monoclinic K4NiO4 (C2/m, #12) (antiferromagnetic order between adjacent (001) planes) was studied in r²SCAN, where its magnetic moment equals 0.00 μB per atom.
Within GGA-PBEsol, Na2FeSnSe4 (I-4) (remark: not the ground state) is found to have a magnetic moment of 0.00 μB per atom.
monoclinic MgAg2MnO4 (P2/m, #10) (-2.25% equibiaxial strain in (001)) was studied in PBEsol+SOC, where its magnetic moment equals 0.37 μB per atom.
NpGa3 (P4/mmm) (+2.25% uniaxial strain along [110], other dimensions held) was studied in GGA-PBEsol (remark: not the ground state), where its magnetic moment equals 0.00 μB per atom.
monoclinic MgV2P2O10 (C2/m, #12) was studied in rev-vdW-DF2+U, where its magnetic moment equals 0.13 μB per atom.
orthorhombic LaMnGe (Pmmn, #59) (↑↑ spin arrangement) was studied in r²SCAN+SOC, where its magnetic moment equals 1.06 μB per atom.
Within r²SCAN, tetragonal RuCo5Al4 (P4/mmm, #123) (at 5 gigapascals) is found to have a magnetic moment of 0.38 μB per atom.
Within r²SCAN, Pu2InGe (P4/mmm) (remark: not the ground state) is found to have a magnetic moment of 0.00 μB per atom.
orthorhombic K2VCl3F (Immm, #71) (antiferromagnetic order between adjacent (110) planes) was studied in GGA-PBEsol, where its magnetic moment equals 0.00 μB per atom.
cubic AgCr4MnSe8 (F-43m, #216) (-1.6% equibiaxial strain in (001)) was studied in HSE, where its magnetic moment equals 1.14 μB per atom.
Within r²SCAN, tetragonal AuNi2VS4 (P-42m, #111) is found to have a magnetic moment of 0.24 μB per atom.
Within GGA-PBEsol, monoclinic Mn3FeNi4 (P2/m, #10) is found to have a magnetic moment of 2.00 μB per atom.